crystal; case; functional; remark; result
reaction Al(CH3)3* → Al(CH3)2* + CH3* on Al-terminated γ-TiAl(110) precovered with 3.7 CH3CH(CH3)O per nm²; lateral cell area: 1.37 nm²; rev-vdW-DF2; "this method missed its lab check on clean surfaces' barriers; the layer rearranges into a higher form than its reference, and a lower one may exist; the search may have missed a lower arrangement of the layer; the barrier may be far too high, as the top wasn't joined to the reactant; no saddle, as the path falls straight to the products"; "maximum energy along the proposed path relative to the separately adsorbed products 1.47 eV; E_a,app along the proposed path (gas-phase reactant as reference) 0.16 eV"
*N2O → *NO + *N on Mo(110) predosed with oxygen to 10.7 atoms nm⁻²; lateral cell area: 1.12 nm²; r2SCAN+rVV10//rev-vdW-DF2; "the same calculation in rev-vdW-DF2 missed its lab check on clean surfaces' barriers; the layer rearranges into a higher form than its reference, and a lower one may exist; the layer has a lower arrangement that the search missed; the barrier may be far too high, as the path may not begin at the reactant's lowest pose; the barrier may be far too high, as the top wasn't joined to the reactant; no saddle, as the path falls straight to the products"; maximum energy along the proposed path relative to the separately adsorbed products 3.30 eV